Relaxed structures from a DFT study of these cases:
- an O vacancy with added N near the interface of amorphous HfO2 on amorphous Al2O3
- an O vacancy near the interface of amorphous HfO2 on amorphous Al2O3

They can include metastable forms and reference structures, such as a clean host or a free molecule. Learned potentials proposed many of the starting structures, and made any amorphous part.

A periodic cell (Al52Hf40NO157, net moment 1 μB), relaxed in r2SCAN:
250
Lattice="11 0 0 0 11 0 0 0 23.3476" pbc="T T T"
Al 3.343 7.154 0.028
O 0.773 4.504 0.151
Hf 0.082 6.543 0.275
Hf 1.222 9.481 0.315
Hf 4.713 2.269 0.441
O 2.446 0.151 0.538
O 9.681 3.08 0.499
O 3.791 5.441 0.535
O 7.125 7.242 0.644
Hf 8.182 1.838 0.794
Hf 4.513 9.986 1
Hf 8.068 8.933 1.052
O 1.783 7.611 1.174
O 10.048 8.209 1.158
O 4.439 7.823 1.352
O 8.609 10.98 1.465
O 7.493 4.971 1.595
O 0.982 1.92 1.662
Hf 5.384 5.805 1.849
O 6.328 9.819 1.784
O 4.421 1.115 2.015
O 5.08 3.733 1.955
O 10.191 5.61 2.018
Hf 0.059 3.741 2.14
O 0.876 9.894 2.321
O 7.066 1.76 2.624
Hf 2.326 0.705 2.747
O 3.444 9.915 2.724
O 1.663 4.406 2.982
Hf 2.897 7.983 3.119
Hf 10.643 8.418 3.151
O 8.441 9.044 3.158
Hf 8.465 5.28 3.333
O 3.917 6.271 3.338
Hf 7.39 10.884 3.345
O 9.545 3.478 3.543
O 6.606 6.463 3.5
Hf 5.276 2.594 3.663
O 1.138 7.234 3.657
O 3.435 1.843 4.103
O 9.429 6.996 4.176
O 7.091 3.998 4.346
O 1.217 0.859 4.421
O 8.922 0.567 4.515
Hf 2.606 5.083 4.549
O 4.522 4.215 4.566
Hf 7.464 7.957 4.742
O 6.325 9.756 4.69
O 10.758 9.197 4.997
Hf 8.362 2.528 5.074
O 3.188 8.379 5.088
O 6.425 1.607 5.215
Hf 10.727 0.15 5.505
O 1.821 3.506 5.53
Hf 5.778 5.556 5.542
O 7.776 6.071 5.739
O 5.725 7.573 5.844
O 1.378 6.094 5.96
Hf 4.639 9.324 6.025
O 4.152 0.282 6.052
Hf 2.582 1.626 6.068
O 10.069 5.147 6.148
Hf 10.521 7.222 6.091
O 10.244 2.112 6.2
O 8.55 8.668 6.226
O 3.846 5.631 6.55
O 1.384 0.054 6.824
O 4.241 2.818 6.834
O 8.102 3.229 6.92
Hf 0.631 4.189 7.023
Hf 5.59 1.316 7.268
O 0.907 8.229 7.33
O 9.871 10.693 7.42
O 6.276 5.046 7.468
Hf 8.411 5.145 7.528
Hf 2.617 7.003 7.487
Hf 7.905 9.925 7.588
O 5.856 10.176 7.636
O 7.663 0.924 7.676
O 1.588 2.493 7.828
O 9.541 6.971 7.853
O 3.682 8.747 7.864
Hf 9.404 1.889 8.138
Hf 4.589 4.229 8.253
O 10.087 3.875 8.433
O 1.469 5.503 8.359
Hf 0.624 9.983 8.377
O 3.84 0.891 8.592
O 5.805 2.702 8.926
O 3.985 6.062 9.165
O 8.387 9.321 9.35
O 10.952 0.895 9.38
Hf 4.28 10.079 9.444
Hf 2.179 1.732 9.628
O 8.373 5.482 9.598
O 3.168 3.612 9.652
O 2.099 10.441 9.721
Hf 9.432 7.387 9.849
O 10.996 8.75 9.918
O 5.742 8.564 9.955
O 8.826 2.331 10.057
O 5.873 0.114 10.341
Hf 2.083 5.283 10.278
O 2.222 7.355 10.279
O 0.746 3.784 10.566
Hf 9.594 4.153 10.625
Hf 4.422 7.293 10.786
Hf 5.521 2.166 10.905
O 10.623 6.133 10.91
Hf 7.192 9.698 11.019
O 3.683 1.488 11.209
O 3.637 9.137 11.239
Hf 10.18 0.896 11.315
O 8.239 7.851 11.365
Hf 1.486 8.985 11.425
O 5.251 4.031 11.467
O 1.274 1.488 11.603
O 8.289 0.262 11.751
N 3.205 5.952 12.028
O 5.93 6.709 12.135
O 10.935 10.171 12.098
O 10.175 2.7 12.211
Al 0.865 3.241 12.273
O 9.009 4.919 12.5
Al 2.719 1.226 12.72
O 6.477 1.9 12.71
Al 5.358 5.171 12.746
Al 10.408 6.241 12.763
O 0.86 7.537 12.845
Al 7.421 7.45 12.921
O 6.822 9.195 12.953
O 0.697 4.912 13.119
O 2.088 10.401 13.189
Al 8.068 1.149 13.383
O 2.262 2.959 13.353
Al 2.288 6.679 13.531
O 4.165 0.637 13.667
O 9.783 0.637 13.75
O 8.985 7.043 13.777
O 6.587 4.482 13.895
Al 0.306 10.624 13.884
Al 8.32 4.32 14.026
O 3.372 8.095 14.004
Al 5.614 1.432 14.196
O 4.519 5.596 14.337
Al 3.517 9.97 14.256
O 8.563 2.634 14.355
O 6.962 0.344 14.611
Al 1.566 4.098 14.682
O 6.617 7.411 14.718
Al 6.774 9.553 14.706
O 0.903 1.182 14.817
Al 10.23 2.051 14.897
Al 4.779 7.408 14.906
O 2.05 5.822 15.095
O 5.053 9.444 15.239
O 10.864 9.6 15.249
O 10.858 3.76 15.299
Al 5.472 4.411 15.269
O 5.274 2.631 15.504
Al 8.378 7.254 15.579
O 8.23 9.138 15.645
O 8.498 5.139 15.681
O 3.05 10.785 15.79
Al 2.193 1.328 16.024
O 2.43 3.176 15.987
O 10.083 6.998 16.217
O 9.761 1.178 16.368
Al 10.329 5.15 16.407
Al 9.331 10.373 16.369
Al 0.095 8.405 16.529
O 4.274 7.122 16.581
Al 2.399 6.236 16.833
O 5.888 4.867 16.921
Al 4.331 10.215 16.97
O 1.668 7.876 17.186
Al 5.61 2.253 17.279
Al 7.704 4.837 17.339
O 0.826 5.421 17.337
O 7.311 2.861 17.409
O 7.469 6.948 17.352
O 5.394 0.557 17.535
O 8.043 0.002 17.596
Al 8.597 1.668 17.564
Al 5.691 7.446 17.64
O 2.537 1.519 17.736
O 10.355 9.632 17.653
Al 2.559 3.356 17.785
O 5.553 9.165 17.827
O 9.603 4.438 17.922
O 3.245 5.102 17.964
O 2.994 10.026 18.209
O 4.483 3.084 18.448
Al 4.96 4.905 18.503
Al 6.748 10.299 18.544
Al 2.139 8.626 18.712
O 1.174 3.489 18.947
Al 0.203 5.011 19.013
O 9.212 2.05 19.149
O 7.642 5.13 19.127
O 5.388 6.553 19.114
Al 2.716 0.475 19.243
Al 8.027 7.004 19.229
Al 10.707 10.335 19.234
O 7.584 8.879 19.381
O 0.88 0.593 19.534
O 9.735 6.953 19.517
Al 8.825 3.833 19.582
O 0.722 8.977 19.712
O 1.131 6.232 19.97
O 3.096 7.88 19.951
O 6.714 0.403 20.075
Al 1.005 2.256 20.193
O 2.762 1.959 20.293
O 5.351 4.435 20.297
Al 3.984 3.182 20.41
O 9.464 10.75 20.39
Al 8.278 1.252 20.501
O 10.273 4.243 20.538
Al 0.028 7.545 20.478
O 3.807 10.621 20.533
O 7.829 3.008 20.829
Al 2.714 6.281 20.785
Al 5.786 6.111 20.956
O 7.298 7.038 20.977
O 2.986 4.504 21.138
Al 7.28 8.782 21.116
Al 4.021 8.863 21.141
Al 5.31 0.288 21.258
O 5.085 2.232 21.439
O 5.692 9.379 21.536
Al 6.404 3.49 21.639
O 4.369 6.952 21.717
O 0.494 2.408 21.903
Al 9.565 10.632 22.135
O 0.115 8.087 22.195
O 8.499 1.016 22.298
Al 10.402 3.879 22.336
O 6.463 5.109 22.38
O 1.974 6.341 22.439
O 8.401 9.313 22.412
O 9.479 5.555 22.731
O 3.154 8.96 22.78
Al 2.529 4.555 22.913
O 0.11 10.955 22.877
O 5.188 0.376 23.045
O 2.844 2.788 23.246
Al 1.362 1.539 23.273
O 6.638 2.735 23.302
Al 7.811 5.732 23.337

A periodic cell (Al52Hf40NO157, charge +2, net moment 1 μB), relaxed in r2SCAN:
250
Lattice="11 0 0 0 11 0 0 0 23.3476" pbc="T T T"
O 0.771 4.481 0.149
Al 3.33 7.143 0.056
Hf 0.095 6.521 0.233
Hf 1.21 9.458 0.334
Hf 4.703 2.239 0.431
O 9.681 3.088 0.522
O 2.451 0.121 0.574
O 3.777 5.429 0.567
O 7.135 7.245 0.622
Hf 8.186 1.835 0.801
Hf 4.528 9.976 1.025
Hf 8.124 8.915 1.086
O 1.783 7.597 1.239
O 10.108 8.197 1.155
O 4.442 7.786 1.381
O 8.604 10.96 1.452
O 7.559 4.964 1.557
O 0.956 1.871 1.655
Hf 5.475 5.747 1.733
O 6.343 9.775 1.785
O 5.114 3.699 1.927
O 4.445 1.07 2.016
Hf 0.088 3.703 2.107
O 10.28 5.645 2.05
O 0.912 9.844 2.359
O 7.106 1.746 2.621
Hf 2.295 0.626 2.731
O 3.499 9.858 2.81
O 1.747 4.289 2.913
Hf 3.063 7.898 3.128
Hf 10.834 8.178 3.102
O 8.496 9.013 3.152
Hf 8.52 5.261 3.32
Hf 7.398 10.856 3.314
O 4.135 6.227 3.437
O 6.699 6.484 3.405
O 9.576 3.464 3.534
Hf 5.266 2.518 3.617
O 1.378 7.021 3.661
O 3.417 1.737 4.086
O 9.542 6.959 4.179
O 7.072 3.954 4.265
O 1.165 0.845 4.385
O 8.953 0.498 4.452
O 4.473 4.094 4.523
Hf 2.571 5.051 4.484
Hf 7.556 7.945 4.694
O 6.365 9.705 4.67
O 10.881 9.053 4.933
Hf 8.393 2.453 4.989
O 6.449 1.508 5.123
Hf 5.78 5.55 5.215
O 3.228 8.168 5.266
Hf 10.719 0.024 5.44
O 7.872 5.98 5.547
O 1.788 3.53 5.576
O 5.834 7.517 5.792
O 1.339 6.07 5.948
Hf 2.527 1.579 5.975
Hf 4.761 9.263 6.035
O 4.087 0.141 6.102
O 10.229 1.982 6.145
Hf 10.5 7.235 6.146
O 10.143 5.156 6.243
O 8.632 8.57 6.249
O 3.891 5.583 6.394
O 4.23 2.607 6.654
O 1.381 0.001 6.766
O 8.191 3.208 6.831
Hf 5.642 1.157 7.147
Hf 2.69 7.113 7.133
Hf 0.751 4.261 7.163
O 6.331 5.04 7.168
Hf 8.398 5.119 7.369
O 0.916 8.212 7.353
O 9.931 10.595 7.385
O 7.74 0.808 7.517
Hf 8.019 9.83 7.647
O 5.986 10.022 7.578
Hf 4.703 4.136 7.827
O 1.631 2.476 7.855
O 3.755 8.676 7.89
O 9.559 6.932 7.984
Hf 9.422 1.846 8.059
O 1.872 5.532 8.381
Hf 0.7 10.01 8.371
O 6.038 2.672 8.508
O 10.084 3.902 8.509
O 4.235 0.86 8.836
O 4.471 5.897 9.14
O 10.88 0.847 9.371
O 3.691 3.33 9.401
O 7.916 5.596 9.47
O 8.563 9.389 9.487
O 2.185 10.627 9.508
Hf 4.311 9.864 9.572
Hf 2.235 1.735 9.675
O 8.608 2.26 9.907
Hf 9.616 7.471 9.918
O 5.886 8.377 10.044
O 0.28 8.601 10.027
Hf 2.829 5.071 10.131
Hf 6.144 6.364 10.21
Hf 5.367 2.095 10.375
O 5.877 0.005 10.506
O 1.494 3.663 10.517
Hf 9.213 4.08 10.528
O 5.637 4.175 10.813
O 10.32 5.935 11.025
O 2.289 6.927 10.999
Hf 7.268 9.695 11.123
O 3.426 9.301 11.226
Hf 10.178 0.903 11.3
O 3.638 1.664 11.27
O 8.222 7.745 11.367
O 1.231 1.402 11.641
Hf 1.52 8.973 11.716
O 8.229 0.384 11.809
O 10.279 2.905 11.772
N 2.939 6.167 11.934
Al 0.977 3.277 12.152
O 8.14 4.356 12.159
O 6.234 6.245 12.166
O 10.874 10.156 12.154
Al 6.393 4.299 12.378
O 6.284 2.361 12.605
Al 2.708 1.237 12.741
Al 10.695 6.225 12.783
Al 7.465 7.27 13.008
O 6.942 9.08 13.021
O 0.66 4.786 13.114
O 0.937 7.511 13.063
Al 8.072 1.455 13.303
O 2.023 10.479 13.322
O 2.218 2.907 13.412
O 4.194 0.641 13.61
O 9.872 0.955 13.585
O 9.031 6.319 13.57
Al 2.645 6.691 13.771
Al 0.261 10.779 13.938
Al 5.521 1.651 14.089
O 6.557 4.56 14.114
Al 8.34 4.617 14.112
O 3.443 8.26 14.07
O 8.63 2.879 14.281
Al 3.553 10.067 14.315
O 6.933 0.57 14.402
O 4.297 5.885 14.446
Al 6.807 9.795 14.648
Al 1.485 4.101 14.714
O 6.721 7.291 14.764
O 0.81 1.24 15.004
Al 10.194 2.19 14.965
Al 4.874 7.564 15.012
Al 5.249 4.631 15.241
O 1.895 5.844 15.159
O 10.717 9.706 15.227
O 5.164 9.531 15.272
O 5.1 2.79 15.426
O 10.793 3.872 15.383
O 8.146 9.232 15.651
O 3.084 10.878 15.821
O 8.414 5.246 15.868
Al 8.159 7.355 15.931
O 2.366 3.24 16.042
Al 2.176 1.387 16.096
O 9.943 7.131 16.22
O 9.529 1.23 16.289
Al 9.271 10.429 16.4
Al 10.218 5.24 16.498
Al 0.033 8.497 16.498
O 4.296 7.339 16.679
O 5.79 4.913 16.941
Al 2.233 6.279 16.881
Al 4.331 10.332 17.048
Al 5.462 2.393 17.189
O 1.603 7.961 17.16
O 5.315 0.721 17.442
O 7.2 2.875 17.366
Al 7.586 4.688 17.366
O 0.685 5.555 17.429
O 7.332 7.167 17.519
Al 8.451 1.667 17.583
O 10.33 9.715 17.65
O 7.991 10.98 17.659
O 2.497 1.577 17.797
Al 2.519 3.416 17.832
Al 5.587 7.612 17.832
O 9.566 4.395 17.98
O 3.166 5.205 17.966
O 5.498 9.327 18.039
O 2.946 10.084 18.23
O 4.386 3.183 18.467
Al 4.879 4.991 18.521
Al 2.103 8.672 18.71
Al 6.829 10.258 18.723
O 1.15 3.555 18.987
O 9.099 2.062 19.142
Al 0.125 5.052 19.082
O 7.585 5.134 19.109
O 5.309 6.598 19.225
Al 10.684 10.384 19.246
Al 2.682 0.513 19.286
Al 7.991 6.978 19.301
O 9.71 6.884 19.549
O 7.616 8.852 19.532
O 0.848 0.637 19.563
Al 8.795 3.844 19.605
O 0.665 8.995 19.695
O 1.094 6.244 20.034
O 3.041 7.914 19.973
O 6.698 0.425 20.133
Al 0.989 2.301 20.214
O 2.739 1.984 20.339
O 5.354 4.44 20.328
Al 3.97 3.2 20.421
O 9.443 10.784 20.4
Al 8.259 1.281 20.546
Al 10.997 7.568 20.478
O 10.244 4.22 20.569
O 3.772 10.634 20.575
Al 2.681 6.304 20.81
O 7.829 3.051 20.896
Al 5.72 6.1 21.023
O 7.282 6.964 21.07
O 2.983 4.527 21.155
Al 7.256 8.717 21.244
Al 3.982 8.878 21.166
Al 5.284 0.288 21.278
O 5.059 2.235 21.462
O 5.666 9.358 21.564
Al 6.374 3.494 21.676
O 4.321 6.965 21.755
O 0.474 2.398 21.922
Al 9.571 10.635 22.14
O 0.126 8.095 22.194
O 8.509 1.018 22.32
Al 10.389 3.853 22.348
O 8.433 9.297 22.443
O 6.358 5.101 22.494
O 1.962 6.337 22.481
O 9.487 5.551 22.727
O 3.139 8.948 22.826
Al 2.528 4.535 22.928
O 0.124 10.945 22.882
O 5.185 0.353 23.058
Al 1.353 1.508 23.267
O 6.631 2.702 23.311
O 2.83 2.766 23.258
Al 7.817 5.751 23.287

A periodic cell (Al52Hf40NO157, charge +1), relaxed in r2SCAN:
250
Lattice="11 0 0 0 11 0 0 0 23.3476" pbc="T T T"
Al 3.349 7.16 0.032
O 0.769 4.503 0.15
Hf 0.081 6.543 0.283
Hf 1.226 9.481 0.296
Hf 4.709 2.252 0.437
O 9.678 3.087 0.497
O 3.796 5.445 0.543
O 2.458 0.146 0.556
O 7.107 7.241 0.646
Hf 8.179 1.843 0.78
Hf 8.055 8.934 1.034
Hf 4.5 9.992 1.034
O 1.802 7.625 1.191
O 10.03 8.201 1.155
O 4.428 7.828 1.375
O 8.607 10.985 1.462
O 7.493 4.973 1.586
O 0.974 1.906 1.665
Hf 5.393 5.793 1.835
O 6.325 9.823 1.782
O 4.421 1.091 2.028
O 5.079 3.72 1.954
O 10.192 5.596 2.016
Hf 0.051 3.726 2.123
O 0.861 9.933 2.293
O 7.066 1.767 2.615
Hf 2.32 0.699 2.754
O 3.443 9.891 2.813
O 1.685 4.392 2.927
Hf 2.885 7.953 3.12
Hf 10.624 8.493 3.132
O 8.435 9.058 3.146
Hf 8.483 5.286 3.313
Hf 7.405 10.898 3.326
O 3.922 6.262 3.353
O 9.556 3.481 3.546
O 6.611 6.461 3.497
O 1.108 7.308 3.629
Hf 5.282 2.568 3.652
O 3.422 1.865 4.101
O 9.423 7.017 4.147
O 1.234 0.842 4.444
O 7.115 4.014 4.353
O 8.931 0.584 4.508
Hf 2.632 4.986 4.503
O 4.557 4.194 4.552
Hf 7.463 7.969 4.719
O 6.31 9.763 4.656
O 10.728 9.229 4.991
Hf 8.375 2.542 5.081
O 6.44 1.614 5.222
O 3.154 8.232 5.254
Hf 10.722 0.168 5.514
O 1.797 3.479 5.533
Hf 5.806 5.56 5.496
O 7.802 6.104 5.74
O 1.347 6.063 5.824
O 5.728 7.58 5.819
O 4.158 0.283 6.025
Hf 4.684 9.355 6
Hf 2.587 1.626 6.083
Hf 10.443 7.239 6.063
O 10.244 2.121 6.207
O 10.066 5.161 6.167
O 8.541 8.687 6.215
O 3.875 5.598 6.521
O 4.257 2.812 6.814
O 1.395 0.058 6.855
O 8.114 3.234 6.939
Hf 0.654 4.238 7.025
Hf 2.627 7.138 7.111
Hf 5.611 1.327 7.264
O 0.863 8.248 7.257
O 6.302 5.059 7.433
O 9.883 10.697 7.42
Hf 8.417 5.159 7.536
Hf 7.936 9.926 7.617
O 5.874 10.161 7.591
O 7.679 0.921 7.701
O 1.58 2.521 7.844
O 9.52 7.004 7.864
O 3.673 8.758 7.858
Hf 9.419 1.917 8.144
Hf 4.627 4.256 8.196
O 1.562 5.628 8.286
O 10.11 3.915 8.441
Hf 0.62 9.978 8.38
O 3.856 0.887 8.563
O 5.832 2.721 8.907
O 4.067 6.036 9.241
O 10.953 0.884 9.389
O 8.482 9.377 9.389
Hf 4.295 10.083 9.42
Hf 2.166 1.674 9.614
O 3.249 3.53 9.593
O 8.363 5.509 9.606
O 2.102 10.47 9.709
Hf 9.441 7.401 9.866
O 0.162 8.635 9.928
O 5.799 8.591 9.932
O 8.867 2.359 10.072
Hf 2.197 5.159 10.13
O 5.882 0.136 10.319
O 0.779 3.823 10.558
Hf 9.594 4.207 10.651
O 2.319 7.101 10.843
Hf 4.53 7.291 10.772
Hf 5.482 2.187 10.884
O 10.559 6.154 10.961
Hf 7.218 9.743 11.026
O 3.625 9.12 11.142
O 3.662 1.473 11.207
Hf 10.168 0.971 11.33
O 8.236 7.883 11.373
O 5.186 4.048 11.487
Hf 1.466 9.031 11.517
O 1.262 1.529 11.611
O 8.28 0.311 11.759
N 2.987 6.165 11.893
O 5.95 6.681 12.136
O 10.913 10.205 12.078
O 10.193 2.78 12.223
Al 0.878 3.318 12.28
O 8.966 4.945 12.528
Al 2.697 1.269 12.73
O 6.438 1.92 12.699
Al 5.463 5.127 12.775
Al 10.362 6.287 12.799
Al 7.417 7.482 12.932
O 0.759 7.621 12.926
O 6.795 9.217 12.942
O 0.692 4.984 13.159
O 2.064 10.41 13.182
Al 8.04 1.174 13.391
O 2.264 3.014 13.354
Al 2.173 6.703 13.551
O 4.124 0.659 13.681
O 9.783 0.681 13.72
O 8.956 7.075 13.799
Al 0.278 10.65 13.89
O 6.595 4.462 13.959
O 3.325 8.105 13.983
Al 8.329 4.328 14.065
Al 5.581 1.449 14.194
O 4.492 5.586 14.261
Al 3.489 9.982 14.27
O 8.552 2.639 14.364
O 6.932 0.359 14.602
Al 1.554 4.121 14.712
O 6.58 7.425 14.704
Al 6.74 9.566 14.706
O 0.903 1.203 14.804
Al 10.224 2.069 14.899
Al 4.738 7.407 14.879
O 2.052 5.839 15.118
O 5.018 9.452 15.224
O 10.842 3.777 15.305
Al 5.412 4.418 15.282
O 10.834 9.627 15.251
O 5.234 2.636 15.51
Al 8.357 7.272 15.598
O 8.198 9.154 15.644
O 8.497 5.155 15.697
O 3.014 10.783 15.801
Al 2.179 1.338 16.035
O 2.416 3.188 16
O 10.071 7.019 16.221
O 9.745 1.183 16.358
Al 10.315 5.171 16.425
Al 9.307 10.38 16.378
Al 0.085 8.425 16.53
O 4.257 7.111 16.558
O 5.862 4.88 16.92
Al 2.389 6.252 16.854
Al 4.307 10.22 16.976
O 1.658 7.894 17.191
Al 5.592 2.255 17.281
Al 7.683 4.837 17.337
O 0.813 5.439 17.349
O 7.453 6.954 17.343
O 7.292 2.871 17.397
O 5.377 0.558 17.533
O 8.023 0.014 17.592
Al 8.582 1.679 17.557
Al 5.673 7.444 17.627
O 2.528 1.525 17.743
O 10.339 9.642 17.655
Al 2.551 3.362 17.8
O 5.537 9.164 17.811
O 9.593 4.444 17.93
O 3.233 5.111 17.979
O 2.982 10.032 18.221
O 4.472 3.09 18.454
Al 4.949 4.91 18.513
Al 6.729 10.302 18.538
Al 2.124 8.635 18.725
O 1.163 3.497 18.954
Al 0.19 5.018 19.023
O 9.194 2.057 19.143
O 7.623 5.134 19.123
O 5.377 6.562 19.112
Al 8.014 7.008 19.224
Al 10.696 10.344 19.234
Al 2.706 0.481 19.253
O 7.571 8.881 19.369
O 0.87 0.6 19.539
O 9.721 6.955 19.523
Al 8.811 3.838 19.582
O 0.705 8.983 19.718
O 1.115 6.234 19.989
O 3.081 7.883 19.961
O 6.699 0.406 20.073
Al 0.995 2.261 20.197
O 2.752 1.964 20.3
O 5.338 4.441 20.304
Al 3.972 3.186 20.42
O 9.45 10.755 20.384
Al 8.264 1.255 20.494
O 10.258 4.244 20.542
Al 0.013 7.55 20.484
O 3.792 10.624 20.544
O 7.814 3.011 20.828
Al 2.701 6.284 20.796
Al 5.778 6.119 20.956
O 7.293 7.044 20.979
Al 7.277 8.79 21.104
Al 4.017 8.866 21.143
O 2.977 4.508 21.15
Al 5.302 0.282 21.261
O 5.071 2.233 21.454
O 5.69 9.381 21.525
Al 6.392 3.495 21.641
O 4.363 6.957 21.724
O 0.491 2.413 21.908
Al 9.568 10.64 22.128
O 0.124 8.095 22.205
O 8.498 1.021 22.294
Al 10.403 3.884 22.331
O 6.455 5.114 22.383
O 8.401 9.318 22.404
O 1.973 6.346 22.458
O 9.482 5.568 22.733
O 3.16 8.966 22.789
Al 2.528 4.555 22.924
O 0.12 10.962 22.864
O 5.181 0.36 23.054
Al 1.361 1.535 23.273
O 6.628 2.736 23.303
O 2.841 2.785 23.259
Al 7.809 5.742 23.325
